Calculations on the aqueous cleavage of the Si-N bond of Si(NHSiH3)3-NH2 (a cluster model of silicon nitride) by HO2⁻ (keeping its O-O bond) (associative attack at 1 molar etchant, with 3 more water molecules included explicitly) with ωB97M-V/SMD//B3LYP-D4 (remark: this method missed its lab check) yield an electronic energy of the pre-reaction complex with respect to the separated reactants of -44.4 kJ mol⁻¹, an electronic energy of the Si–O bond-forming first transition state with respect to the separated reactants of -14.2 kJ mol⁻¹, an electronic energy of formation of the first intermediate (adduct) from the isolated reactants of -44.9 kJ mol⁻¹, a second-step (H transfer) transition-state electronic energy relative to the reactants at infinite separation of -21.9 kJ mol⁻¹, an electronic energy change on forming the second intermediate (an adduct) from the isolated reactants of -63.6 kJ mol⁻¹ and an electronic energy of the third transition state (formation of the Si–O bond) with respect to the isolated reactants of -31.0 kJ mol⁻¹.
Calculations on Sn-O bond breaking by OH⁻(aq) in SnO₂ modeled as a Sn(OH)₃-OSn(OH)₃ cluster (with 4 extra water molecules treated explicitly, 1 mol L⁻¹ etchant, via hydrolysis) with ωB97M-V/SMD//B3LYP-D4 (remark: this method missed its lab check; includes the metal's uptake of water; the metal may hold too few waters; forms with a further bridge, which can be much lower, were left out) yield an electronic energy of the pre-reaction complex with respect to the separated reactants of -231.4 kJ mol⁻¹, an electronic barrier to Sn–O bond scission measured from the separated reactants of -189.7 kJ mol⁻¹ and a ΔE_elec of the product complex vs. separated reactants of -195.8 kJ mol⁻¹.
Calculations on the H₂SO₄-promoted aqueous-phase hydrolysis of the Si-O linkage in the Si(OH)F₂-OSiH₃ cluster representing SiO₂ (with 3 extra water molecules treated explicitly, 1 mol L⁻¹ preassembled etchant, via an associative pathway) with ωB97M-V/SMD//B3LYP-D4 (remark: this method missed its lab check) yield an electronic energy of the pre-reaction complex with respect to the separated reactants of -43.5 kJ mol⁻¹, an electronic energy of the Si–O bond-forming first transition state with respect to the separated reactants of -15.7 kJ mol⁻¹, an electronic energy of formation of the first intermediate (adduct) from the isolated reactants of -29.2 kJ mol⁻¹, an electronic energy of the second transition state (2 hydrogen transfers) with respect to the isolated reactants of -6.2 kJ mol⁻¹, an electronic energy change on forming the second intermediate (an adduct) from the isolated reactants of -22.3 kJ mol⁻¹ and an electronic energy of the silicon–oxygen bond cleavage transition state (TS3) referenced to the infinitely separated reactants of -18.0 kJ mol⁻¹.
With ωB97M-V/SMD//B3LYP-D4, we obtain for hydrolysis of the In–N bond in the InN cluster model In(OH)₂(H₂O)-NH₂ by H2O in aqueous solution (microsolvated by 3 additional waters, hydrolysis in pure water) (remark: this method missed its lab check; includes the metal's uptake of water; the metal may hold too few waters) an electronic energy of the pre-reaction complex with respect to the separated reactants of -67.5 kJ mol⁻¹, an electronic barrier to In–N bond scission measured from the separated reactants of -13.6 kJ mol⁻¹ and a ΔE_elec of the product complex vs. separated reactants of -41.4 kJ mol⁻¹.
With ωB97M-V/SMD//B3LYP-D4, we obtain for aqueous-phase HF₂⁻-induced scission of the silicon–oxygen bond in SiF₃-OPO(OH)₂ (a cluster representing phosphorus-doped silica glass) (associative attack at 1 molar etchant, with 3 more water molecules included explicitly) (remark: this method missed its lab check) an electronic energy of the pre-reaction complex with respect to the separated reactants of -83.2 kJ mol⁻¹, an electronic energy of TS1 (Si–O bond formation and H transfer) relative to the separated reactants of -81.3 kJ mol⁻¹, an electronic energy of formation of the first intermediate (adduct) from the isolated reactants of -105.3 kJ mol⁻¹, an electronic energy of the second transition state (2 hydrogen transfers) with respect to the isolated reactants of -96.8 kJ mol⁻¹, an electronic energy change on forming the second intermediate (an adduct) from the isolated reactants of -116.5 kJ mol⁻¹ and an electronic energy of the third transition state relative to the separated reactants (Si-F forms and 3 H transfers) of -101.1 kJ/mol.
With ωB97M-V/SMD//B3LYP-D4, we obtain for H₂PO₄⁻-mediated Si–N bond breaking in the Si(NH₂)₂(OH)-NHSiH₃ cluster model of silicon nitride in water (associative attack at 1 molar etchant, with 3 more water molecules included explicitly) (remark: this method missed its lab check) an electronic energy of the pre-reaction complex with respect to the separated reactants of -58.2 kJ mol⁻¹, an electronic energy of TS1 (Si–O bond formation and H transfer) relative to the separated reactants of -25.4 kJ mol⁻¹, an electronic energy of formation of the first intermediate (adduct) from the isolated reactants of -105.5 kJ mol⁻¹, a second-step (H transfer) transition-state electronic energy relative to the reactants at infinite separation of -64.7 kJ mol⁻¹, an electronic energy change on forming the second intermediate (an adduct) from the isolated reactants of -92.6 kJ mol⁻¹ and a ΔE_elec of the product complex vs. separated reactants of -83.7 kJ mol⁻¹.
With ωB97M-V/SMD//B3LYP-D4, we obtain for Si-N bond breaking by H2O (HF-assisted, aqueous, Si3N4 cluster model Si(OH)₃-NH₂) (associative attack at 1 molar etchant, with 3 more water molecules included explicitly) (remark: this method missed its lab check) an electronic energy of the pre-reaction complex with respect to the separated reactants of -68.8 kJ mol⁻¹, an electronic energy of the Si–O bond-forming first transition state with respect to the separated reactants of -64.0 kJ mol⁻¹, an electronic energy ΔE of the addition intermediate referenced to the free reactants of -84.9 kJ mol⁻¹, an electronic energy of the second transition state (Si–N bond breaking with hydrogen transfer) with respect to the isolated reactants of -58.0 kJ mol⁻¹ and a ΔE_elec of the product complex vs. separated reactants of -133.0 kJ mol⁻¹.
With ωB97M-V/SMD//B3LYP-D4, we obtain for Si-N acid hydrolysis of Si(OSiH₃)(NH₂)₂-NHSiH₃ (SiON cluster model) by H₃O⁺(aq) (associative attack at 1 molar etchant, with 3 more water molecules included explicitly) (remark: this method missed its lab check) an electronic energy of the pre-reaction complex with respect to the separated reactants of -81.0 kJ mol⁻¹, an electronic energy of the Si–O bond-forming first transition state with respect to the separated reactants of -79.0 kJ mol⁻¹, an electronic energy of formation of the first intermediate (adduct) from the isolated reactants of -98.1 kJ mol⁻¹, a second-step (H transfer) transition-state electronic energy relative to the reactants at infinite separation of -83.4 kJ mol⁻¹, an electronic energy change on forming the second intermediate (an adduct) from the isolated reactants of -84.0 kJ mol⁻¹ and a ΔE_elec of the third TS (2 H transfers) relative to the isolated reactants of -83.7 kJ mol⁻¹.